Computed values

When the metathesis reaction Mo(CH2CHCH2)4 + AlH3 → MoH(CH2CHCH2)3 + AlH2(CH2CHCH2) in the gas phase is calculated with ωB97M-V//ωB97X-D3(BJ) (remark: not checked against measurements; a lower saddle may exist; one step's saddle wasn't found in DFT), the enthalpy of the singlet transition state for step 1 of 2 relative to the separated reactants at 298 K is 23.6 kJ mol⁻¹.
We ran G0W0@ωB97X-D3(BJ)//ωB97X-D3(BJ) on gaseous Ir(iPr-amd)(CO)2 (name: dicarbonyl(N,N'-diisopropylacetamidinato)iridium) (remark: not checked against measurements) and found that its binding energy of occupied level 1 counted down from the HOMO, degenerate levels counted once is 7.6 eV, its binding energy of occupied level 2 counted down from the HOMO, degenerate levels counted once is 7.8 eV, its binding energy of occupied level 3 counted down from the HOMO, degenerate levels counted once is 8.6 eV, its binding energy of occupied level 4 counted down from the HOMO, degenerate levels counted once is 9.3 eV, its binding energy of occupied level 5 counted down from the HOMO, degenerate levels counted once is 9.8 eV and its binding energy of occupied level 6 counted down from the HOMO, degenerate levels counted once is 10.6 eV.
We ran DFT (r2SCAN) on the vacancy-gallium pair (V(O)–Ga(In)) in c-indium sesquioxide (minimum-energy configuration at every charge state) (remark: not checked against measurements) and found that its algebraically smallest eigenvalue of P_ij, the elastic dipole tensor, in the +2 charge state with E_F at the valence-band edge (positive if the crystal expands) is -7.3 eV, its elastic dipole tensor, middle principal component, q = +2, E_F at VBM, positive if the defect expands the lattice is -4.5 eV and its highest elastic dipole principal value for the defect with charge +2, Fermi level at the top of the valence band (expansion positive) is -3.3 eV.
We ran r²SCAN on r²SCAN+rVV10 geometries on the reaction Ge-S + NH3 → Ge-NH2 + H-S of one molecule with one Ge-S bond in amorphous GeS2 (at one 2.15 Å bond picked for a low transition state, with the attacked Ge bonded to 3 S, and the leaving S to 2 Ge at an angle of 105° to the bond) (remark: barely checked against measurements; a learned potential made the glass; probably about 0.2 eV too low, to judge by coupled cluster on molecules; the highest of 2 saddles) and found that its reaction barrier measured from the free molecule and the empty glass is -0.06 eV and its activation energy relative to the molecule's lowest-energy state next to the bond is 1.68 eV.
When an O atom (bonded to 3 Ga; 3.27 Å from the defect) at an O vacancy holding two H (charge +2; as one H on metal and a hydroxyl; the missing O was bonded to 2 Ga and 2 Zn; nearest metals Ga at 1.9 Å, Zn at 1.9 Å, Ga at 2.4 Å, Zn at 2.5 Å and Zn at 3.3 Å) in amorphous Ga-Zn oxide (Ga:Zn = 2:1) is calculated with DFT (r2SCAN) (remark: not checked against measurements; a learned potential made the glass; without the cell's charged background, about 0.2 eV higher per unit of positive charge; with the core hole its sign may differ), the O 1s binding energy shift in the initial-state approximation, relative to the O mean in the pristine film is 0.08 eV and the initial-state contribution to the O 1s binding energy shift, referenced to the same atom with no defect present is 0.31 eV.
We ran rev-vdW-DF2 on the band of the Si-O stretch of O bonded to Si and Zn (one mode per cell) at the reacting site after the step Zn-O-H* + HfCl4 → Zn-O-HfCl3* + HCl (earlier: ZnMe2 binds at O-H and loses Me as CH4, then H2O replaces the grafted group's Me with OH, releasing CH4) on low-cristobalite SiO2(101) (single-silanol coverage: 4.9 nm⁻²) (cell area 1.6 nm²) (remark: the product may have lower forms) and found that its avg. bond length (stretching bonds) is 1.601 Å.
When crystalline Si3Ge (P-4m2) with 7.5×10²⁰ cm⁻³ of V impurities at 2.08% Si-site occupancy (ordered alloy, periodic array of neutral dopants, site beside 2 Si and 2 Ge, at the undoped r2SCAN lattice, second-lowest competing form, site symmetry mm2) is calculated with DFT (r2SCAN) (remark: not checked against measurements), the energy relative to the favoured configuration with site symmetry mm2 is 0.04 eV, the avg. NN bond length at the V atom is 2.461 Å, the shortest V nearest-neighbor distance is 2.455 Å, the d_max(V–NN) is 2.467 Å, the shift of V away from its nominal lattice site is 0.03 Å and the mag. moment/dopant is 2.53 μB.
When atomic S on the Al-terminated Al3Ti(110) surface (1.4 S atoms/nm², most stable site) is calculated with BEEF-vdW on rescaled rev-vdW-DF2 geometries (remark: the same calculation in rev-vdW-DF2 missed its lab check on pure metals), the ΔE_S = E(S*) − E(*) − [E(H2S, gas) − E(H2, gas)] is -2.00 eV.
When the band of the antisymmetric deformation of CH3 bonded to C (the higher in wavenumber of 2 such; 3 modes per cell) at the reacting site after the step ZnEt2 → ZnEt* + Et* on bare Rh(111) (1.0 nm² cell) is calculated with rev-vdW-DF2 (remark: such values missed their lab check in r2SCAN+rVV10; the product may have lower forms), the harmonic vibrational frequency (intensity-weighted average) is 1430 1/cm.
We ran transition-state theory on r²SCAN+rVV10 with PBEsol's prefactor on a single Ta adatom at an A step (with a square microfacet) of Pt(111) (remark: this method missed its lab check on barriers; the adatom is metastable, as it's lower once it enters or rearranges the surface; the program warned about an electronic state; the slab's magnetism may be an artefact; the prefactor is assumed, and may be tenfold off; only a scale, as the barrier is under 3 kT) and found that its Γ_ex per path for step descent at 25 °C is 2.6e+12 s⁻¹, its Γ_ex per path for step descent at 100 °C is 2.7e+12 s⁻¹, its Γ_ex per path for step descent at 250 °C is 2.8e+12 s⁻¹ and its Γ_ex per path for step descent at 400 °C is 2.9e+12 s⁻¹.
We ran r²SCAN+rVV10 on the etch step *PH2 + *PH → *P + PH3(g) (PH3 forming from PH2 and a neighbouring PH; once the site has reacted with 3 HBr) on clean InP(110) (1.47 nm² surface cell) (remark: not checked against measurements; a better way to the gas may need less; other bonds change too; the reference surface relaxed to a lower form) and found that its desorption energy of the volatile product is 1.12 eV.
When an O atom (bonded to 3 In; 3.43 Å from the defect) at an O vacancy with one H 2.5 Å away (charge -1; as H on metal; the missing O was bonded to 4 In; the metals nearest to the vacant site are In at 1.9 Å, In at 2.0 Å, In at 2.0 Å, In at 2.4 Å and In at 3.7 Å) in amorphous 4:1:1 indium-gallium-zinc oxide is calculated with LAK on r²SCAN geometries (remark: such values missed their lab check; a learned potential made the glass; the structure isn't a minimum in HSE06; it may ionize in a larger cell; metals trap two of the electrons, and in HSE06 such forms are almost never as stable as charge +1; includes a lasting rearrangement of the glass), the ¹⁷O QCC (C_Q) is 5.82 MHz.
We ran r²SCAN on HSE06 geometries on the fluorine-scandium pair (F(i)–Sc(Ga)) in wurtzite gallium(III) nitride (charge 0, spin 1/2, about Cs symmetry, nucleus: Ga with 4 N at 1.95 Å, 1.95 Å from the atom with the most spin, mean of 2 alike) (remark: this charge is never the stable one) and found that its ⁶⁹Ga quadrupole coupling constant is 16.8 MHz and its net unpaired spin inside the atomic Voronoi polyhedron is -0.008 electrons.
When an extra H atom in amorphous Ru80P20 (in one cell, at the highest saddle of the easiest endless path, with nearby atoms Ru 1.70, Ru 1.72, Ru 1.82 Å away, without zero-point energy) is calculated with PBEsol on rescaled r²SCAN geometries (remark: the same calculation in r2SCAN missed its lab check on diffusion barriers; for H in metallic glasses such barriers are mostly above the measured ones; a learned potential made the glass), the E_a,perm (per atom, vs. H2 gas) is 0.46 eV and the diffusion barrier is 0.75 eV.
We ran vdW-DF2 on CH3COOH/IrO2(110) (clean surface) (non-dissociative adsorption, θ = 0.83 nm⁻²) (remark: the same calculation in r2SCAN+rVV10 missed its lab check; the thin slab distorts; at best metastable, as a reacted form is lower in r2SCAN+rVV10) and found that its E_ads (negative for stable adsorption) is -1.57 eV.
We ran r²SCAN + Landauer transport on N at the Σ7 (321)[-111] symmetric tilt grain boundary in fcc Ir (interstitial, 3.62 solute atoms per nm²) (remark: this method missed its lab check on pure metals' clean boundaries; may not be converged) and found that its solute-induced increase in specific grain boundary resistance is -0.061 fΩ m², its specific resistance is 0.694 fΩ m², its average reflection probability R is 58.2 % and its areal Landauer conductance is 0.8383 ×10¹⁵ S/m².